Formula, Symmetry, System, Functional, Remark, Result
wurtzite AlN, P63mc, "Si on Al's site next to Ti on Al's site, charge +1, C1 symmetry, atom: the defect's Si, with 4 N as neighbours", HSE06 at r2SCAN's lattice, -, largest wavenumber from the one-atom partial Hessian (rest of the lattice frozen) 577 1/cm
4H-SiC, -, "(C_Si–Mg_Si) defect complex, 4H polytype, charge +1, Cs symmetry, atom: the defect's C, with 3 C as neighbours", DFT (r2SCAN), the ground state's spin is unsure, "largest wavenumber from the one-atom partial Hessian (rest of the lattice frozen) 978 1/cm; Einstein wavenumber along the intermediate principal axis (all other atoms fixed) 802 1/cm; ν̃_E (softest axis, all other atoms fixed) 614 1/cm"
MgO, Fm-3m, "Ga on Mg's site next to interstitial H, charge 0, C3v symmetry, atom: the defect's H, with 1 Ga and 3 Mg as neighbours", DFT (r2SCAN), -, "largest wavenumber from the one-atom partial Hessian (rest of the lattice frozen) 2307 1/cm; Einstein wavenumber along the intermediate principal axis (all other atoms fixed) 1109 1/cm; ν̃_E (softest axis, all other atoms fixed) 1104 1/cm"
zincblende CdTe, -, "(Na_Cd–Hᵢ) defect complex, charge 0, C3v symmetry, atom: the defect's H, with 1 Te as neighbours", DFT (r2SCAN), -, "largest wavenumber from the one-atom partial Hessian (rest of the lattice frozen) 2075 1/cm; Einstein wavenumber along the intermediate principal axis (all other atoms fixed) 377 1/cm; ν̃_E (softest axis, all other atoms fixed) 375 1/cm"
2H-WS2, P63/mmc, "Mo on W's site next to interstitial H, 2H polytype, at the measured lattice, charge 0, Cs symmetry, atom: the defect's H, with 1 S as neighbours", DFT (r2SCAN), -, "largest wavenumber from the one-atom partial Hessian (rest of the lattice frozen) 2002 1/cm; Einstein wavenumber along the intermediate principal axis (all other atoms fixed) 667 1/cm; ν̃_E (softest axis, all other atoms fixed) 589 1/cm"
zincblende InP, "F-43m, #216", "(P_In–P_In) defect complex, charge 0, C1 symmetry, atom: the defect's P with the shorter distance to its nearest P, with 3 P as neighbours", DFT (r2SCAN), further local modes may be missing, "largest wavenumber from the one-atom partial Hessian (rest of the lattice frozen) 348 1/cm; Einstein wavenumber along the intermediate principal axis (all other atoms fixed) 301 1/cm; ν̃_E (softest axis, all other atoms fixed) 231 1/cm"
wurtzite GaN, P63mc, "interstitial N next to interstitial N, charge +1, C1 symmetry, atom: the other of the defect's two N, with 2 N and 1 Ga as neighbours", DFT (r2SCAN), -, "largest wavenumber from the one-atom partial Hessian (rest of the lattice frozen) 1041 1/cm; Einstein wavenumber along the intermediate principal axis (all other atoms fixed) 909 1/cm; ν̃_E (softest axis, all other atoms fixed) 343 1/cm"
alpha-quartz GeO2, P3121, "P on Ge's site next to a vacancy of O, charge -1, C1 symmetry, atom: the defect's P, with 4 O as neighbours", DFT (r2SCAN), -, "largest wavenumber from the one-atom partial Hessian (rest of the lattice frozen) 846 1/cm; Einstein wavenumber along the intermediate principal axis (all other atoms fixed) 692 1/cm; ν̃_E (softest axis, all other atoms fixed) 638 1/cm"